DFT results

1. Hf₂VMo₂ intermetallic in R3̄m: r2SCAN+SOC D(E) averaged from about 0.2 eV below to about 0.2 eV above E_F 1.011 states/eV per atom
2. Mg₄YSc₃Ir₂ intermetallic in Amm2, (010) plane strained biaxially by -2.25%, remaining dimensions unchanged: HSE06 D(E) averaged from about 0.2 eV below to about 0.2 eV above E_F 0.307 states/eV per atom, strain energy 9.412 meV per atom, mean in-plane stress (negative in compression) -3.220 GPa
3. Ta2W4Ti in R-3m: PBEsol D(E) averaged from about 0.2 eV below to about 0.2 eV above E_F 0.965 states/eV per atom, isotropic shear modulus μ (Hill approximation) 83.74 GPa, E_Hill 226.3 GPa, single-crystal elastic constant C11 364.6 GPa, single-crystal elastic constant C12 197.5 GPa, single-crystal elastic constant C13 194.3 GPa
4. GaB₄As₃Sb₂ in R3m: PBEsol D(E) averaged from about 0.2 eV below to about 0.2 eV above E_F 0.215 states/eV per atom